Relaxed structures from a DFT study of Cr at the Σ7 (321)[-111] symmetric tilt grain boundary in bcc Mo

They can include metastable forms and reference structures, such as a clean host or a free molecule. Learned potentials proposed many of the starting structures, and made any amorphous part.

A periodic cell (CrMo149, net moment 0.2 μB), relaxed in r2SCAN with the first 20 atoms held:
150
Lattice="7.2764 6.8065 0 -6.3669 6.8065 0 0 0 25.7458" pbc="T T T"
Mo -0.894 1.156 0.536
Mo -4.533 7.961 0.536
Mo -1.804 7.962 0.536
Mo 0.925 7.962 0.536
Mo 3.654 7.962 0.536
Mo -1.869 3.673 0.943
Mo 0.859 3.672 0.943
Mo 3.588 3.673 0.943
Mo -0.05 10.479 0.943
Mo 2.678 10.479 0.943
Mo 0.036 1.312 23.963
Mo -3.602 8.119 23.963
Mo -0.873 8.119 23.963
Mo 1.855 8.119 23.963
Mo 4.584 8.119 23.963
Mo -2.767 5.698 24.999
Mo -0.039 5.698 24.999
Mo 2.69 5.698 24.999
Mo 5.419 5.698 24.999
Mo 1.78 12.504 24.999
Mo -5.471 5.99 2.048
Mo -2.741 5.99 2.047
Mo -0.013 5.99 2.048
Mo 2.715 5.99 2.048
Mo 5.444 5.99 2.048
Mo -0.016 1.672 2.904
Mo -3.654 8.478 2.904
Mo -0.924 8.478 2.904
Mo 1.804 8.478 2.905
Mo 4.532 8.478 2.905
Mo -3.643 4.057 3.644
Mo -0.914 4.057 3.643
Mo 1.814 4.057 3.645
Mo -1.824 10.863 3.644
Mo 0.904 10.863 3.644
Mo -4.571 6.487 4.547
Mo -1.841 6.486 4.548
Mo 0.887 6.486 4.549
Mo 3.615 6.486 4.549
Mo 6.342 6.486 4.548
Mo -1.842 2.119 5.384
Mo 0.888 2.119 5.383
Mo -2.749 8.924 5.383
Mo -0.02 8.924 5.383
Mo 2.707 8.924 5.385
Mo -2.739 4.534 6.205
Mo -0.009 4.534 6.21
Mo 2.717 4.533 6.208
Mo -0.923 11.339 6.206
Mo 1.806 11.339 6.204
Mo -0.017 0.166 7.061
Mo -3.653 6.972 7.061
Mo -0.92 6.971 7.065
Mo 1.807 6.969 7.069
Mo 4.532 6.972 7.065
Mo -0.925 2.591 7.929
Mo 1.804 2.591 7.927
Mo -1.83 9.392 7.93
Mo 0.897 9.393 7.932
Mo 3.621 9.396 7.931
Mo -4.561 5.002 8.72
Mo -1.826 5.002 8.724
Mo 0.908 5.002 8.741
Mo 3.624 5.001 8.733
Mo -0.016 11.809 8.724
Mo 0.013 7.446 9.587
Mo -5.461 7.461 9.573
Mo -2.726 7.456 9.573
Mo 2.729 7.451 9.593
Mo 5.451 7.462 9.582
Mo -2.735 3.046 10.53
Mo -0.006 3.048 10.527
Mo 2.723 3.033 10.523
Mo -0.914 9.842 10.529
Mo 1.815 9.848 10.533
Mo -3.678 5.445 11.117
Mo -0.936 5.444 11.126
Mo 4.492 5.425 11.147
Mo 0.858 12.247 11.125
Mo 1.829 5.419 11.221
Mo -0.888 1.099 12.113
Mo -4.523 7.901 12.105
Mo -1.791 7.898 12.116
Mo 0.947 7.898 12.128
Mo 3.648 7.876 12.134
Mo -2.753 5.712 13.427
Mo 0.01 5.722 13.433
Mo 5.392 5.733 13.437
Mo 1.789 12.525 13.427
Cr 2.707 5.774 13.463
Mo 0.967 3.225 13.742
Mo -2.726 10.081 13.682
Mo -1.778 3.194 13.772
Mo 0.03 10.006 13.753
Mo 2.763 9.994 13.768
Mo -4.529 7.688 14.896
Mo -1.809 7.678 14.899
Mo 0.924 7.675 14.905
Mo 3.63 7.656 14.894
Mo 6.381 7.683 14.907
Mo 1.854 5.168 15.713
Mo -3.627 5.161 15.762
Mo -0.893 5.161 15.761
Mo 4.547 5.167 15.753
Mo 0.916 11.972 15.758
Mo 0.008 2.784 16.489
Mo 2.732 2.786 16.474
Mo -0.911 9.588 16.48
Mo 1.821 9.585 16.492
Mo 4.549 9.582 16.492
Mo -5.43 7.147 17.396
Mo -2.704 7.146 17.393
Mo 0.027 7.14 17.393
Mo 2.751 7.141 17.394
Mo 5.48 7.147 17.396
Mo -1.798 4.697 18.232
Mo 0.931 4.696 18.228
Mo 3.654 4.698 18.228
Mo 0.017 11.505 18.231
Mo 2.748 11.504 18.233
Mo -1.809 9.08 19.047
Mo 0.919 9.08 19.049
Mo -0.898 2.273 19.052
Mo 1.831 2.274 19.05
Mo 3.648 9.079 19.052
Mo -3.623 6.633 19.911
Mo -0.895 6.633 19.911
Mo 1.833 6.632 19.911
Mo 4.561 6.633 19.912
Mo 0.924 13.439 19.912
Mo -2.712 4.197 20.781
Mo 0.016 4.197 20.779
Mo 2.745 4.197 20.778
Mo -0.895 11.003 20.779
Mo 1.834 11.003 20.78
Mo 0.916 1.785 21.566
Mo -2.722 8.591 21.566
Mo 0.006 8.591 21.566
Mo 2.734 8.591 21.566
Mo 5.464 8.591 21.567
Mo -4.545 6.115 22.428
Mo -1.816 6.115 22.428
Mo 0.912 6.114 22.427
Mo 3.64 6.115 22.428
Mo 6.369 6.115 22.428
Mo -0.917 3.733 23.398
Mo 1.811 3.733 23.397
Mo -1.827 10.539 23.398
Mo 0.901 10.54 23.398
Mo 3.63 10.54 23.397

A periodic cell (CrMo149), relaxed in r2SCAN with the first 20 atoms held:
150
Lattice="7.2764 6.8065 0 -6.3669 6.8065 0 0 0 25.7458" pbc="T T T"
Mo -0.894 1.156 0.536
Mo -4.533 7.961 0.536
Mo -1.804 7.962 0.536
Mo 0.925 7.962 0.536
Mo 3.654 7.962 0.536
Mo -1.869 3.673 0.943
Mo 0.859 3.672 0.943
Mo 3.588 3.673 0.943
Mo -0.05 10.479 0.943
Mo 2.678 10.479 0.943
Mo 0.036 1.312 23.963
Mo -3.602 8.119 23.963
Mo -0.873 8.119 23.963
Mo 1.855 8.119 23.963
Mo 4.584 8.119 23.963
Mo -2.767 5.698 24.999
Mo -0.039 5.698 24.999
Mo 2.69 5.698 24.999
Mo 5.419 5.698 24.999
Mo 1.78 12.504 24.999
Mo -5.475 6.013 2.049
Mo -2.746 6.013 2.048
Mo -0.017 6.012 2.048
Mo 2.712 6.012 2.049
Mo 5.44 6.012 2.049
Mo -0.022 1.71 2.899
Mo -3.659 8.517 2.9
Mo -0.931 8.517 2.901
Mo 1.797 8.517 2.9
Mo 4.526 8.517 2.9
Mo -3.649 4.098 3.643
Mo -0.919 4.099 3.643
Mo 1.809 4.098 3.643
Mo -1.829 10.905 3.644
Mo 0.899 10.905 3.643
Mo -4.577 6.542 4.544
Mo -1.848 6.542 4.544
Mo 0.881 6.542 4.544
Mo 3.608 6.541 4.544
Mo 6.337 6.542 4.544
Mo -1.847 2.182 5.381
Mo 0.883 2.183 5.381
Mo -2.756 8.99 5.383
Mo -0.029 8.989 5.384
Mo 2.699 8.989 5.383
Mo -2.747 4.605 6.198
Mo -0.017 4.604 6.198
Mo 2.714 4.606 6.204
Mo -0.929 11.412 6.202
Mo 1.799 11.412 6.202
Mo -0.021 0.25 7.057
Mo -3.657 7.056 7.057
Mo -0.931 7.057 7.059
Mo 1.797 7.054 7.059
Mo 4.525 7.054 7.059
Mo -0.933 2.678 7.93
Mo 1.8 2.682 7.934
Mo -1.843 9.493 7.944
Mo 0.88 9.489 7.944
Mo 3.616 9.484 7.933
Mo -4.565 5.091 8.703
Mo -1.833 5.089 8.697
Mo 0.897 5.09 8.697
Mo 3.635 5.092 8.729
Mo -0.027 11.9 8.709
Mo 5.437 7.548 9.577
Mo -5.462 7.574 9.568
Mo -2.732 7.58 9.574
Mo -0.015 7.579 9.574
Mo 2.723 7.568 9.568
Mo -2.732 3.122 10.557
Mo 0.003 3.13 10.556
Mo 2.746 3.156 10.581
Mo 1.812 9.941 10.567
Mo -0.94 10.009 10.62
Cr 4.509 5.614 11.022
Mo -3.685 5.548 11.073
Mo -0.958 5.55 11.067
Mo 1.798 5.564 11.052
Mo 0.837 12.369 11.065
Mo -0.89 1.109 12.128
Mo -4.521 7.925 12.132
Mo -1.791 7.93 12.138
Mo 0.941 7.924 12.129
Mo 3.676 7.892 12.112
Mo 5.411 5.538 13.278
Mo 2.744 5.574 13.336
Mo -2.74 5.604 13.383
Mo 0.004 5.597 13.371
Mo 1.799 12.4 13.373
Mo -1.774 3.1 13.831
Mo 0.951 3.097 13.836
Mo -2.689 9.887 13.85
Mo 0.048 9.897 13.831
Mo 2.779 9.905 13.833
Mo 6.374 7.548 14.886
Mo -4.537 7.556 14.907
Mo -1.797 7.558 14.911
Mo 0.939 7.554 14.902
Mo 3.663 7.552 14.884
Mo 1.841 5.077 15.746
Mo 4.57 5.075 15.728
Mo 0.916 11.884 15.737
Mo -3.622 5.078 15.751
Mo -0.89 5.077 15.752
Mo 0.007 2.688 16.499
Mo 2.736 2.688 16.506
Mo -0.899 9.494 16.503
Mo 1.832 9.493 16.498
Mo 4.559 9.493 16.497
Mo -5.434 7.062 17.395
Mo -2.703 7.063 17.401
Mo 0.03 7.062 17.399
Mo 2.76 7.061 17.391
Mo 5.483 7.061 17.388
Mo -1.795 4.625 18.235
Mo 0.935 4.627 18.235
Mo 3.664 4.627 18.231
Mo 0.023 11.432 18.23
Mo 2.75 11.432 18.231
Mo -0.896 2.209 19.052
Mo 1.832 2.21 19.054
Mo -1.805 9.017 19.056
Mo 0.925 9.015 19.054
Mo 3.653 9.015 19.053
Mo -3.623 6.578 19.914
Mo -0.893 6.578 19.915
Mo 1.837 6.577 19.913
Mo 4.565 6.578 19.911
Mo 0.925 13.385 19.912
Mo -2.712 4.155 20.784
Mo 0.017 4.155 20.785
Mo 2.747 4.155 20.784
Mo -0.892 10.961 20.783
Mo 1.836 10.961 20.784
Mo 0.918 1.746 21.567
Mo -2.721 8.553 21.567
Mo 0.009 8.553 21.567
Mo 2.738 8.553 21.566
Mo 5.466 8.553 21.566
Mo -4.546 6.091 22.432
Mo -1.817 6.091 22.433
Mo 0.912 6.091 22.433
Mo 3.641 6.091 22.432
Mo 6.369 6.091 22.432
Mo -0.915 3.72 23.403
Mo 1.814 3.72 23.404
Mo -1.824 10.527 23.403
Mo 0.904 10.527 23.403
Mo 3.633 10.527 23.403

A periodic cell (CrMo149, net moment 0.5 μB), relaxed in r2SCAN with the first 20 atoms held:
150
Lattice="7.2764 6.8065 0 -6.3669 6.8065 0 0 0 25.7458" pbc="T T T"
Mo -0.894 1.156 0.536
Mo -4.533 7.961 0.536
Mo -1.804 7.962 0.536
Mo 0.925 7.962 0.536
Mo 3.654 7.962 0.536
Mo -1.869 3.673 0.943
Mo 0.859 3.672 0.943
Mo 3.588 3.673 0.943
Mo -0.05 10.479 0.943
Mo 2.678 10.479 0.943
Mo 0.036 1.312 23.963
Mo -3.602 8.119 23.963
Mo -0.873 8.119 23.963
Mo 1.855 8.119 23.963
Mo 4.584 8.119 23.963
Mo -2.767 5.698 24.999
Mo -0.039 5.698 24.999
Mo 2.69 5.698 24.999
Mo 5.419 5.698 24.999
Mo 1.78 12.504 24.999
Mo -5.473 5.998 2.046
Mo -2.744 5.998 2.046
Mo -0.016 5.998 2.046
Mo 2.713 5.998 2.046
Mo 5.442 5.998 2.046
Mo -0.019 1.686 2.9
Mo -3.657 8.492 2.9
Mo -0.929 8.492 2.901
Mo 1.8 8.493 2.9
Mo 4.529 8.493 2.9
Mo -3.647 4.073 3.64
Mo -0.918 4.072 3.64
Mo 1.81 4.072 3.64
Mo -1.828 10.879 3.64
Mo 0.901 10.879 3.64
Mo -4.575 6.507 4.542
Mo -1.847 6.507 4.544
Mo 0.881 6.507 4.543
Mo 3.609 6.507 4.543
Mo 6.339 6.507 4.542
Mo -1.845 2.142 5.377
Mo 0.885 2.142 5.378
Mo -2.755 8.948 5.379
Mo -0.027 8.948 5.379
Mo 2.702 8.948 5.378
Mo -2.745 4.561 6.198
Mo -0.017 4.56 6.198
Mo 2.712 4.56 6.197
Mo -0.926 11.366 6.198
Mo 1.803 11.367 6.199
Mo -0.018 0.196 7.055
Mo -3.657 7.002 7.058
Mo -0.93 7.003 7.059
Mo 1.796 7.003 7.058
Mo 4.528 7.002 7.055
Mo -0.93 2.622 7.922
Mo 1.799 2.622 7.925
Mo -1.842 9.428 7.928
Mo 0.887 9.429 7.927
Mo 3.617 9.43 7.923
Mo -4.559 5.036 8.713
Mo -1.833 5.037 8.713
Mo 0.895 5.035 8.709
Mo 3.622 5.033 8.709
Mo -0.015 11.839 8.708
Mo -5.464 7.494 9.569
Mo -2.737 7.5 9.581
Mo -0.016 7.503 9.583
Mo 2.72 7.5 9.567
Mo 5.449 7.498 9.566
Mo -2.733 3.074 10.525
Mo -0.009 3.076 10.525
Mo 2.725 3.07 10.54
Mo -0.915 9.877 10.547
Mo 1.817 9.885 10.531
Mo -3.668 5.48 11.123
Mo -0.955 5.479 11.113
Mo 1.769 5.482 11.105
Mo 4.5 5.484 11.1
Mo 0.868 12.291 11.101
Mo -0.89 1.111 12.12
Mo -4.535 7.92 12.117
Mo 0.953 7.923 12.121
Mo 3.67 7.919 12.121
Mo -1.795 7.928 12.193
Mo -0.041 5.71 13.438
Mo 2.696 5.67 13.419
Mo 5.43 5.664 13.414
Mo 1.799 12.487 13.42
Mo -2.735 5.746 13.452
Mo -1.776 3.177 13.79
Mo 0.958 3.159 13.795
Mo -2.666 9.923 13.817
Mo 0.02 9.948 13.829
Mo 2.775 9.978 13.803
Mo -4.508 7.638 14.914
Mo 0.894 7.638 14.914
Mo 3.647 7.636 14.907
Mo 6.379 7.638 14.905
Cr -1.805 7.623 14.977
Mo -3.619 5.138 15.772
Mo -0.902 5.146 15.772
Mo 1.83 5.133 15.768
Mo 4.56 5.128 15.765
Mo 0.923 11.938 15.769
Mo 0.008 2.745 16.497
Mo 2.746 2.733 16.493
Mo -0.916 9.532 16.487
Mo 1.823 9.551 16.502
Mo 4.554 9.554 16.499
Mo -5.432 7.116 17.401
Mo -2.698 7.118 17.393
Mo 0.016 7.115 17.4
Mo 2.75 7.115 17.401
Mo 5.481 7.116 17.401
Mo -1.798 4.67 18.241
Mo 0.933 4.667 18.238
Mo 3.661 4.668 18.239
Mo 0.021 11.477 18.239
Mo 2.75 11.477 18.24
Mo -0.898 2.249 19.057
Mo 1.832 2.249 19.057
Mo -1.807 9.055 19.055
Mo 0.919 9.056 19.056
Mo 3.651 9.056 19.058
Mo -3.622 6.612 19.917
Mo -0.895 6.611 19.918
Mo 1.833 6.612 19.916
Mo 4.562 6.612 19.916
Mo 0.925 13.418 19.916
Mo -2.712 4.181 20.787
Mo 0.017 4.181 20.786
Mo 2.745 4.181 20.787
Mo -0.893 10.987 20.786
Mo 1.835 10.987 20.787
Mo 0.917 1.77 21.569
Mo -2.721 8.576 21.569
Mo 0.007 8.577 21.569
Mo 2.736 8.576 21.569
Mo 5.465 8.576 21.569
Mo -4.545 6.106 22.432
Mo -1.817 6.106 22.432
Mo 0.912 6.106 22.432
Mo 3.64 6.106 22.432
Mo 6.369 6.106 22.432
Mo -0.916 3.728 23.402
Mo 1.812 3.728 23.402
Mo -1.826 10.534 23.403
Mo 0.903 10.534 23.403
Mo 3.631 10.534 23.403

A periodic cell (CrMo149), relaxed in r2SCAN with the first 20 atoms held:
150
Lattice="7.2764 6.8065 0 -6.3669 6.8065 0 0 0 25.7458" pbc="T T T"
Mo -0.894 1.156 0.536
Mo -4.533 7.961 0.536
Mo -1.804 7.962 0.536
Mo 0.925 7.962 0.536
Mo 3.654 7.962 0.536
Mo -1.869 3.673 0.943
Mo 0.859 3.672 0.943
Mo 3.588 3.673 0.943
Mo -0.05 10.479 0.943
Mo 2.678 10.479 0.943
Mo 0.036 1.312 23.963
Mo -3.602 8.119 23.963
Mo -0.873 8.119 23.963
Mo 1.855 8.119 23.963
Mo 4.584 8.119 23.963
Mo -2.767 5.698 24.999
Mo -0.039 5.698 24.999
Mo 2.69 5.698 24.999
Mo 5.419 5.698 24.999
Mo 1.78 12.504 24.999
Mo -5.472 5.997 2.047
Mo -2.743 5.997 2.046
Mo -0.014 5.997 2.046
Mo 2.714 5.997 2.046
Mo 5.443 5.997 2.046
Mo -0.018 1.685 2.901
Mo -3.656 8.491 2.901
Mo -0.927 8.491 2.901
Mo 1.801 8.491 2.901
Mo 4.53 8.491 2.901
Mo -3.646 4.07 3.641
Mo -0.917 4.071 3.641
Mo 1.812 4.071 3.641
Mo -1.826 10.877 3.641
Mo 0.902 10.877 3.641
Mo -4.575 6.505 4.544
Mo -1.846 6.505 4.543
Mo 0.883 6.505 4.543
Mo 3.612 6.505 4.544
Mo 6.34 6.505 4.544
Mo -1.844 2.139 5.38
Mo 0.885 2.139 5.379
Mo -2.753 8.946 5.379
Mo -0.024 8.945 5.379
Mo 2.705 8.945 5.379
Mo -2.744 4.557 6.199
Mo -0.014 4.557 6.199
Mo 2.714 4.557 6.2
Mo -0.924 11.364 6.2
Mo 1.804 11.363 6.199
Mo -0.019 0.193 7.059
Mo -3.657 6.999 7.057
Mo -0.927 6.999 7.057
Mo 1.802 6.998 7.058
Mo 4.53 6.998 7.059
Mo -0.929 2.618 7.927
Mo 1.8 2.619 7.926
Mo -1.838 9.425 7.925
Mo 0.892 9.424 7.926
Mo 3.62 9.424 7.927
Mo -4.562 5.03 8.712
Mo -1.832 5.03 8.71
Mo 0.899 5.031 8.712
Mo 3.629 5.031 8.716
Mo -0.013 11.837 8.714
Mo -5.465 7.494 9.574
Mo -2.735 7.494 9.571
Mo -0.004 7.493 9.572
Mo 2.727 7.491 9.576
Mo 5.451 7.493 9.578
Mo -2.73 3.068 10.539
Mo -0.002 3.07 10.536
Mo 2.726 3.07 10.534
Mo -0.912 9.873 10.531
Mo 1.816 9.873 10.536
Mo -3.684 5.477 11.106
Mo -0.95 5.478 11.105
Mo 1.783 5.475 11.11
Mo 4.513 5.472 11.127
Mo 0.859 12.279 11.115
Mo -0.881 1.098 12.134
Mo -4.517 7.913 12.125
Mo -1.792 7.914 12.124
Mo 0.94 7.911 12.127
Mo 3.673 7.913 12.136
Mo -2.754 5.675 13.42
Mo -0.015 5.675 13.424
Mo 2.719 5.675 13.445
Mo 1.783 12.483 13.427
Mo 5.408 5.662 13.479
Mo -1.781 3.154 13.811
Mo 0.952 3.154 13.808
Mo -2.687 9.973 13.817
Mo 0.04 9.96 13.801
Mo 2.771 9.96 13.805
Mo -4.539 7.635 14.917
Mo -1.808 7.64 14.917
Mo 0.919 7.636 14.924
Mo 3.651 7.619 14.935
Mo 6.365 7.629 14.926
Mo -3.627 5.133 15.77
Mo -0.896 5.132 15.771
Mo 1.86 5.133 15.776
Cr 4.569 5.141 15.79
Mo 0.899 11.941 15.772
Mo 0.005 2.749 16.506
Mo 2.747 2.766 16.497
Mo -0.92 9.595 16.483
Mo 1.815 9.559 16.503
Mo 4.548 9.553 16.508
Mo -5.435 7.12 17.405
Mo -2.702 7.122 17.404
Mo 0.024 7.117 17.405
Mo 2.761 7.106 17.402
Mo 5.471 7.097 17.395
Mo -1.799 4.674 18.243
Mo 0.933 4.675 18.241
Mo 3.668 4.678 18.221
Mo 0.009 11.484 18.23
Mo 2.746 11.482 18.239
Mo -0.899 2.252 19.059
Mo 1.833 2.256 19.058
Mo -1.806 9.064 19.052
Mo 0.92 9.059 19.052
Mo 3.65 9.057 19.058
Mo -3.623 6.617 19.918
Mo -0.895 6.616 19.918
Mo 1.835 6.614 19.918
Mo 4.562 6.614 19.916
Mo 0.923 13.422 19.916
Mo -2.714 4.184 20.786
Mo 0.017 4.183 20.786
Mo 2.746 4.184 20.784
Mo -0.895 10.99 20.784
Mo 1.832 10.991 20.782
Mo 0.917 1.773 21.569
Mo -2.721 8.579 21.569
Mo 0.007 8.579 21.569
Mo 2.735 8.579 21.569
Mo 5.464 8.578 21.57
Mo -4.546 6.107 22.431
Mo -1.817 6.108 22.432
Mo 0.913 6.107 22.432
Mo 3.64 6.106 22.432
Mo 6.369 6.107 22.431
Mo -0.916 3.729 23.402
Mo 1.812 3.728 23.402
Mo -1.826 10.535 23.401
Mo 0.902 10.535 23.402
Mo 3.631 10.535 23.401

A periodic cell (CrMo149, net moment 0.1 μB), relaxed in r2SCAN with the first 20 atoms held:
150
Lattice="7.2764 6.8065 0 -6.3669 6.8065 0 0 0 25.7458" pbc="T T T"
Mo -0.894 1.156 0.536
Mo -4.533 7.961 0.536
Mo -1.804 7.962 0.536
Mo 0.925 7.962 0.536
Mo 3.654 7.962 0.536
Mo -1.869 3.673 0.943
Mo 0.859 3.672 0.943
Mo 3.588 3.673 0.943
Mo -0.05 10.479 0.943
Mo 2.678 10.479 0.943
Mo 0.036 1.312 23.963
Mo -3.602 8.119 23.963
Mo -0.873 8.119 23.963
Mo 1.855 8.119 23.963
Mo 4.584 8.119 23.963
Mo -2.767 5.698 24.999
Mo -0.039 5.698 24.999
Mo 2.69 5.698 24.999
Mo 5.419 5.698 24.999
Mo 1.78 12.504 24.999
Mo -5.472 6.002 2.046
Mo -2.744 6.002 2.046
Mo -0.016 6.002 2.047
Mo 2.712 6.002 2.046
Mo 5.442 6.002 2.046
Mo -0.019 1.693 2.9
Mo -3.657 8.498 2.9
Mo -0.929 8.499 2.9
Mo 1.799 8.498 2.899
Mo 4.529 8.499 2.899
Mo -3.647 4.079 3.64
Mo -0.918 4.079 3.64
Mo 1.811 4.078 3.64
Mo -1.828 10.885 3.639
Mo 0.901 10.885 3.639
Mo -4.575 6.516 4.542
Mo -1.848 6.516 4.544
Mo 0.879 6.516 4.545
Mo 3.609 6.516 4.541
Mo 6.339 6.516 4.541
Mo -1.845 2.152 5.377
Mo 0.885 2.151 5.379
Mo -2.755 8.957 5.381
Mo -0.028 8.959 5.379
Mo 2.702 8.96 5.377
Mo -2.745 4.574 6.196
Mo -0.016 4.569 6.198
Mo 2.714 4.569 6.195
Mo -0.927 11.377 6.194
Mo 1.804 11.38 6.194
Mo -0.018 0.211 7.053
Mo -3.649 7.021 7.073
Mo -0.94 7.018 7.064
Mo 1.798 7.016 7.054
Mo 4.528 7.017 7.051
Mo -0.929 2.638 7.925
Mo 1.808 2.625 7.929
Mo -1.85 9.421 7.937
Mo 0.886 9.443 7.922
Mo 3.618 9.446 7.923
Mo 0.894 5.049 8.697
Mo 3.625 5.044 8.697
Mo -4.557 5.058 8.695
Mo -1.842 5.069 8.699
Mo -0.016 11.855 8.694
Cr -2.743 7.517 9.547
Mo -5.443 7.522 9.558
Mo -0.033 7.517 9.557
Mo 2.72 7.518 9.563
Mo 5.449 7.521 9.563
Mo -2.733 3.1 10.538
Mo -0.002 3.094 10.531
Mo 2.739 3.062 10.509
Mo -0.925 9.88 10.515
Mo 1.817 9.898 10.53
Mo -3.674 5.54 11.058
Mo -0.963 5.526 11.067
Mo 1.775 5.495 11.083
Mo 4.502 5.495 11.084
Mo 0.864 12.308 11.078
Mo -0.876 1.115 12.116
Mo -4.506 7.917 12.097
Mo -1.797 7.921 12.088
Mo 0.933 7.92 12.114
Mo 3.667 7.921 12.118
Mo -2.747 5.643 13.385
Mo -0.023 5.65 13.391
Mo 2.708 5.661 13.401
Mo 5.439 5.658 13.4
Mo 1.806 12.457 13.39
Mo -1.771 3.133 13.812
Mo 0.957 3.138 13.806
Mo -2.679 9.944 13.798
Mo 0.046 9.943 13.799
Mo 2.774 9.941 13.808
Mo -4.533 7.614 14.898
Mo -1.807 7.614 14.896
Mo 0.921 7.613 14.908
Mo 3.651 7.614 14.912
Mo 6.382 7.612 14.909
Mo -3.622 5.117 15.756
Mo -0.895 5.117 15.756
Mo 1.833 5.116 15.759
Mo 4.562 5.116 15.76
Mo 0.925 11.924 15.758
Mo 0.006 2.73 16.502
Mo 2.735 2.729 16.499
Mo -0.906 9.537 16.499
Mo 1.823 9.538 16.502
Mo 4.553 9.537 16.503
Mo -5.432 7.1 17.401
Mo -2.705 7.1 17.398
Mo 0.022 7.1 17.4
Mo 2.752 7.1 17.404
Mo 5.482 7.1 17.404
Mo -1.798 4.659 18.238
Mo 0.93 4.658 18.238
Mo 3.659 4.658 18.239
Mo 0.021 11.465 18.239
Mo 2.75 11.466 18.239
Mo -0.898 2.239 19.058
Mo 1.831 2.239 19.057
Mo -1.808 9.045 19.057
Mo 0.92 9.046 19.057
Mo 3.649 9.046 19.058
Mo -3.623 6.603 19.917
Mo -0.895 6.603 19.916
Mo 1.833 6.603 19.917
Mo 4.562 6.603 19.918
Mo 0.925 13.409 19.918
Mo -2.713 4.174 20.787
Mo 0.016 4.174 20.787
Mo 2.744 4.174 20.787
Mo -0.894 10.981 20.787
Mo 1.835 10.981 20.786
Mo 0.917 1.764 21.57
Mo -2.721 8.57 21.57
Mo 0.007 8.57 21.57
Mo 2.735 8.57 21.57
Mo 5.464 8.57 21.57
Mo -4.546 6.102 22.433
Mo -1.817 6.102 22.433
Mo 0.911 6.101 22.433
Mo 3.64 6.101 22.433
Mo 6.369 6.101 22.433
Mo -0.916 3.726 23.403
Mo 1.812 3.726 23.403
Mo -1.826 10.532 23.403
Mo 0.903 10.532 23.403
Mo 3.631 10.532 23.403
